First-principles data

DFT (r2SCAN) gives a (101) slab of tetragonal ThAsS (space group P4/nmm) (7.2 Å film) a work function Φ of 4.3 eV.

HISS predicts that a (010) slab of monoclinic BaSbAs (space group P2$_{1}$/m) (8.5 Å film) (remark: doubtful) has a work function Φ of 3.6 eV.